{"formula": "the aqueous oxidation of the Ge-H bond of GeH(GeH3)2-H (a cluster model of germanium) by H2SO5", "case": "3 further explicit waters, etchant at 1 mol/L, its parts already together, one-step oxidation", "xc": "B3LYP-D4/C-PCM", "remark": "this method missed its lab check; B3LYP-D4 and ωB97M-V disagree, so the saddle may be misplaced; ωB97M-V's barriers for Ge and SiGe are far above those from measured etch rates", "ΔG(lower → upper point) at T = 25 °C using the barrier-determining pair from ωB97M-V [kJ/mol]": 85.0}
{"formula": "wet-etch step in which aqueous OH⁻ and N(CH3)4⁺ together break the Si-O bond of the SiO2 model Si(OSiH3)2F-OSiH3", "case": "microsolvated by 3 additional H2O, c(preassociated etchant) = 1 mol/L, associative path", "xc": "B3LYP-D4/C-PCM", "remark": "this method missed its lab check", "ΔG(lower → upper point) at T = 25 °C using the barrier-determining pair from ωB97M-V [kJ/mol]": 38.6}